compound  symmetry  system  method  remark  result
hexagonal HfPtAl(11-21) surface  P-62m  -  r2SCAN meta-GGA  on the HfPt side of (11−21), next to Hf and Pt  adsorption energy ΔE_ads of CH4 dissociated into neighboring fragments, calculated with r2SCAN -0.38 eV
tetragonal MgHg4S5  I-4m2  P interstitial  a hydrogen-like model (on r²SCAN+rVV10's band mass)  a hydrogen-like estimate  donor ionization energy 0.01 eV
orthorhombic Nb3V5(112) surface  Cmmm  -  r2SCAN meta-GGA  -  work function 4.20 eV
orthorhombic Hf4MnN2  Cmcm  neutral missing N atom  r2SCAN meta-GGA  -  ΔM_tot per vacancy 0.82 Bohr magnetons